low-density amorphous InGaZnO4 (5.24 g/cm³), O atom (bonded to 1 In and 3 Zn; 3.22 Å from the defect) at interstitial H (charge +1; as a hydroxyl; nearest metals In at 2.6 Å, In at 2.7 Å, In at 2.7 Å, Zn at 2.7 Å and Zn at 3.6 Å) / r²SCAN (remark: such values missed their lab check; a learned potential made the glass; the sign means little, as η is near 1) / ¹⁷O quadrupole coupling C_Q (eQV_zz/h) 1.29 MHz / asymmetry parameter η of the electric field gradient tensor 0.94
a-Ga-Zn-O (cation ratio Ga:Zn = 5:1), O atom (bonded to 3 Ga; 3.48 Å from the defect) at an O vacancy (charge +2; the missing O was bonded to 1 Ga and 2 Zn; nearest metals Ga at 2.3 Å, Zn at 2.9 Å, Ga at 2.9 Å, Zn at 2.9 Å and Ga at 3.3 Å) / LAK on r2SCAN geometries (remark: such values missed their lab check; a learned potential made the glass) / ¹⁷O quadrupole coupling C_Q (eQV_zz/h) 5.21 MHz
amorphous mixed oxide of indium, gallium and zinc in the atomic proportions 1:3:2, O atom (bonded to 1 In and 2 Ga; 3.92 Å from the defect) at an O vacancy holding one H (charge +1; as H on metal; the missing O was bonded to 1 Ga and 3 Zn; nearest metals Ga at 1.7 Å, Zn at 2.1 Å, Zn at 2.1 Å, Zn at 2.3 Å and Ga at 3.0 Å) / HSE06 on r2SCAN geometries (remark: such values missed their lab check; a learned potential made the glass) / ¹⁷O quadrupole coupling C_Q (eQV_zz/h) 5.81 MHz
amorphous In-Ga-Zn oxide (In:Ga:Zn = 3:1:2), O atom (bonded to 2 In and 1 Zn; 2.80 Å from the defect) at interstitial H (charge -1; as a hydroxyl; nearest metals In at 2.4 Å, In at 2.5 Å, Ga at 2.6 Å, Zn at 2.7 Å and Zn at 2.8 Å) / HSE06 on r2SCAN geometries (remark: such values missed their lab check; a learned potential made the glass; metals trap two of the electrons, and in HSE06 such forms are almost never as stable as charge +1) / ¹⁷O quadrupole coupling C_Q (eQV_zz/h) 5.76 MHz
amorphous mixed oxide of indium, gallium and zinc in the atomic proportions 4:2:3, O atom (bonded to 2 In and 1 Zn; 3.82 Å from the defect) at interstitial H (charge +1; as a hydroxyl; nearest metals Zn at 2.5 Å, In at 2.6 Å, Ga at 2.6 Å, In at 3.3 Å and Ga at 3.4 Å) / LAK on r2SCAN geometries (remark: such values missed their lab check; a learned potential made the glass; includes a lasting rearrangement of the glass) / ¹⁷O quadrupole coupling C_Q (eQV_zz/h) -3.24 MHz
amorphous mixed oxide of indium, gallium and zinc in the atomic proportions 1:1:2, O atom (bonded to 2 In, 1 Ga and 2 Zn at 2.05 to 2.32 Å), undefected host, quenched structure no. 6 / r2SCAN with semicore states (remark: such values missed their lab check; a learned potential made the glass) / ¹⁷O quadrupole coupling C_Q (eQV_zz/h) 2.61 MHz